Cs2RbCu2Br6 (C2/m)
functional: r2SCAN+rVV10
enthalpy of formation: -1.26 eV/atom

C17H15N3S2 (P-1)
functional: r2SCAN+rVV10
enthalpy of formation: 0.02 eV/atom

LaZrNi2Ge2 (P-3m1)
functional: r²SCAN
enthalpy of formation: -0.81 eV/atom

UPuO4 (R-3m)
functional: r2SCAN+U
enthalpy of formation: -3.69 eV/atom

FrLi2Bi (Pmmn)
functional: r2SCAN+rVV10
enthalpy of formation: -0.59 eV/atom

Li2AgNiF6 (P1)
functional: r2SCAN+U
enthalpy of formation: -2.33 eV/atom

CaPuCl6 (R-3)
functional: r2SCAN+rVV10
enthalpy of formation: -2.37 eV/atom

Nb3Se2S4 (P3m1)
functional: r2SCAN+rVV10
enthalpy of formation: -1.13 eV/atom

C2H4AgN3S2 (P21/c)
functional: r2SCAN+rVV10
enthalpy of formation: -0.12 eV/atom

Y2ZnTiO6 (R3)
functional: r²SCAN
enthalpy of formation: -3.25 eV/atom

VCr4Al (P4/mmm)
functional: r²SCAN
enthalpy of formation: -0.06 eV/atom

Zr2Ti3S2 (C2/m)
functional: r²SCAN
enthalpy of formation: -1.03 eV/atom

BaTmFe4O7 (P21)
functional: r2SCAN+U
enthalpy of formation: -2.26 eV/atom

SrY2AgAu2In3 (Amm2)
functional: r²SCAN
enthalpy of formation: -0.70 eV/atom

Hf4GeC3 (P63/mmc)
functional: r²SCAN
enthalpy of formation: -1.01 eV/atom

MnNi2PtN (P4/mmm)
functional: r²SCAN
enthalpy of formation: -0.31 eV/atom

ScTiIn (Cmcm)
functional: r²SCAN
enthalpy of formation: -0.34 eV/atom

La2Co3NiP4 (P-4m2)
functional: r²SCAN
enthalpy of formation: -0.98 eV/atom

Y3Zn2Al7 (R-3m)
functional: r²SCAN
enthalpy of formation: -0.47 eV/atom

SrPtIn (Pnma)
functional: r²SCAN
enthalpy of formation: -0.88 eV/atom

Na2InSbSe4 (P2/m)
functional: r2SCAN+rVV10
enthalpy of formation: -0.86 eV/atom

Ti4CuZn5 (P4/mmm)
functional: r²SCAN
enthalpy of formation: -0.23 eV/atom

Ir2PdAl3 (P4/mmm)
functional: r²SCAN
enthalpy of formation: -0.99 eV/atom

ordered LaMg0.2Zn0.8 (P4/mmm)
functional: r²SCAN
enthalpy of formation: -0.29 eV/atom